Calculated properties

InAs [P42/mnm] was studied in DFT (r2SCAN), where its magnetic moment equals 0.00 μ_B/atom.
HoGaO₃ [Ia3̄] was studied in DFT (r2SCAN), where its atomic volume equals 12.1 Å³/atom.
Within an estimate of Ce³⁺'s light (r2SCAN+U ΔSCF and a learned potential's force constants), LiSrGaN₂ [C2/m] (site: Sr1) is found to have an estimated Ce³⁺ Stokes shift of 0.15 eV and an estimated PL linewidth of each Ce(III) doublet component at T = 300 K of 155 meV.
MgAl₂O₄ spinel was studied in DFT (r2SCAN), where its mass per unit volume equals 3.58 g/cc, its formation energy with respect to competing phases equals -41 meV atom⁻¹ and its cohesive energy Ec equals 6.15 eV per atom. When it is measured, the density is 3.58 g/cm³ (spinel, transparent ceramic) and the cohesive energy is 6.101 eV per atom.
Within r2SCAN+U+rVV10, VO[BO₂F(OH)] [P1̄] is found to have a mass per unit volume of 2.64 g/cc and a formation energy with respect to competing phases of 82 meV atom⁻¹.
the LaAg₂Cd₈Tl(0001) surface [R3̄m] was studied in RPBE (remark: relaxed again to a volume 10% larger than its try's), where its energy of hydrogen adsorption with the revised Perdew–Burke–Ernzerhof (RPBE) functional equals 0.03 eV, its E_ads of CO (RPBE) equals -0.61 eV and its energy of adsorption of H minus that of CO using the Hammer–Hansen–Nørskov revised PBE (RPBE) functional equals 0.64 eV.
Cu₂Au₇ [P3̄1m] was studied in DFT (r2SCAN), where its formation energy per atom equals 0.00 eV per atom.
GdCu₁₈In₉Ga₈O₃₆ [P3̄m1] was studied in r2SCANh, where its computed Eg equals 1.66 eV.
CdBeTe₂ [P3m1] was studied in r2SCAN+rVV10, where its formation energy per atom equals -0.29 eV per atom.
Within DFT (r2SCAN), the FeIrSi(210) surface [Pnma] is found to have a work function Φ of 4.87 eV.
Within DFT (r2SCAN), beta-Be₃N₂ is found to have a mass per unit volume of 2.70 g/cc, a formation energy with respect to competing phases of 31 meV atom⁻¹ and a cohesive energy Ec of 5.38 eV per atom. In experiments on it, the density is 2.71 g/cm³ (β, hexagonal, theoretical (X-ray) density).
Within r2SCAN+rVV10, Mg₂SiTe₄ [I4̄] is found to have a magnetic moment of 0.00 μ_B/atom.
Interstitial H (Hᵢ) in BSe [P3̄m1] was studied in r2SCAN+rVV10, against HSE06's band edges (remark: relaxed again to a c axis 13% shorter than its try's), where its EC − ED equals 1.49 eV, its defect acceptor level above the valence band edge equals 1.25 eV, its deepest defect level measured from the nearest band edge equals 1.25 eV and its formation energy of interstitial H⁺ with the Fermi level at the valence band maximum equals 1.61 eV.
Rb2MgSb4O12 [R-3] was studied in r2SCAN+rVV10, where its formation energy per atom equals -1.86 eV per atom.
Within DFT (r2SCAN), the RaLa₂O₄(201) surface [Pnma] is found to have a surface formation energy of 0.83 J m⁻².
Within DFT (r2SCAN), the GaGeIr₂O₈(100) surface [Immm] is found to have a work function Φ of 6.37 eV.
Within r2SCAN+rVV10, BaBeSi₂S₆ [I4/mcm] is found to have a formation energy per atom of -1.25 eV per atom.
Within DFT (r2SCAN), the (10-110) surface of Y2Hf3CN4 [R-3m] (remark: on (1 0 −1 10), with the saddle 0.25 eV below the gas) is found to have a kinetic barrier to dissociative adsorption of NH₃ gas with the r2SCAN meta-GGA of 0.00 eV.
SrSc3HfInCON [Cmcm] was studied in DFT (r2SCAN) (remark: the magnetic order is undecided), where its magnetic moment equals 0.06 μ_B/atom.
Within DFT (PBEsol), ScPt₄Zn₁₁ [P4/mmm] is found to have a formation energy per atom of -0.46 eV per atom.
Within DFT (r2SCAN), Fe₁₇Pt₂ [I4/mmm] (element: Pt) is found to have an E_surf for the lowest-energy termination of the most easily formed face of 1.66 J m⁻², a work function ϕ of the energetically favoured termination of the easiest-to-form crystal face of 4.91 eV and a Pt fraction of the lowest-energy surface in top view of 90 %.
Within DFT (r2SCAN), SrCa₂Ni₃Ir₃ [C2] is found to have a formation energy per atom of -0.33 eV per atom.
Within DFT (r2SCAN), the (10-1) surface of Gd4GaTe3 [P2/c] (remark: on (10−1), with the saddle 0.07 eV below the gas) is found to have a kinetic barrier to dissociative adsorption of NH₃ gas with the r2SCAN meta-GGA of 0.00 eV.
CsCu2NbSe4 [Ama2] was studied in hybrid DFT (HSE06), where its computed Eg^dir equals 2.50 eV, its computed Eg (with SOC) equals 2.46 eV, its mass per unit volume equals 4.75 g/cc and its formation energy with respect to competing phases equals -16 meV atom⁻¹.
Within DFT (r2SCAN), LiRe₃N₆ [P6₃/mcm] is found to have a formation energy per atom of -0.02 eV per atom.
Within DFT (r2SCAN), LiCu4Mg5(SO4)5F5 [P-1] is found to have a formation energy per atom of -2.00 eV per atom.
Within DFT (r2SCAN), Li13Pd10H13 [Pmmm] is found to have an atomic volume of 10.3 Å³/atom.
ScIn₃(PO₄)₄ [P4̄m2] was studied in DFT (r2SCAN), where its formation energy per atom equals -2.45 eV per atom.
CsSc₂Se₄ [R3̄m] was studied in r2SCAN+rVV10 (remark: with most of the surface rearranged), where its weighted surface energy of the Wulff shape equals 0.30 J m⁻², its fractional area of the dominant set of symmetry-equivalent faces on the Wulff polyhedron equals 36 %, its flatness of the minimum-surface-energy crystal shape equals 1, its elongation of the equilibrium crystal shape equals 1.13, its sphericity (Wulff construction) equals 0.95 and its E_f of a 5 nm nanoparticle equals -1.629 eV per atom.
CsLaAu₂As₂ [P6₃/mmc] was studied in DFT (r2SCAN), where its magnetic moment equals 0.00 μ_B/atom.
Within r2SCAN+rVV10, LuAcS₃ [Pnma] is found to have a mass per unit volume of 6.58 g/cc, a formation energy with respect to competing phases of -29 meV atom⁻¹ and a cohesive energy Ec of 6.03 eV per atom.
CsPt₃IrTe₂S₆ [P3̄m1] was studied in a learned potential, on slabs that it relaxed and DFT didn't, where its area-weighted surface energy of the Wulff shape (MLIP-relaxed slabs, no DFT relaxation) equals 0.43 J m⁻², its fractional contribution of the dominant facet family to the Wulff surface area, using MLFF-relaxed rather than DFT-relaxed slabs equals 58 %, its flatness of the Wulff construction from slabs optimized with a machine-learned interatomic potential and not with DFT equals 3.82, its Wulff shape elongation (MLIP-relaxed slabs, no DFT relaxation) equals 1 and its sphericity of the equilibrium crystal shape from slabs relaxed with a machine-learning potential rather than DFT equals 0.70.